First-principles data

rhombohedral Rb3LuCl6 in R-3 was studied in HISS, where its calculated band gap Eg equals 7.1 eV. Within r2SCAN+rVV10, tetragonal Ti2Ni2GeSi in P4mm is found to have a V/N of 13 Å³/atom. monoclinic Tl2SrPb2Se4 in C2/m was studied in r2SCAN+rVV10, where its E_f equals -0.9 eV atom⁻¹. Within MACE-MPA-0 (machine-learned potential), tetragonal Zn4HgO5 in I4/m is found to have an E_f of -1.1 eV atom⁻¹. Measurements on BaO (Fm-3m) find a band gap of 4.2 eV (single crystal). BaO in P63/m was studied in DFT (LDA), where its calculated band gap Eg equals 1.2 eV. monoclinic CoNi2Fe3 in C2/m was studied in DFT-PBEsol (remark: doubtful: the cell and its end members may not have kept one structure), where its enthalpy of mixing ΔH_mix from the P4/mmm end members NiFe and CoFe equals 31.18 meV atom⁻¹. B2CSe in I-42d was studied in DFT-HSE06, where its electron effective mass m* equals 0.32 m_0. Zn2STe in P3m1 (+2.4% biaxial strain in the (11-20) plane, other dimensions held) was studied in DFT-HSE06, where its calculated minimum direct band gap equals 0.947 eV, its strain energy per atom equals 11.37 meV atom⁻¹ and its average in-plane stress (tensile positive) equals 2.961 GPa.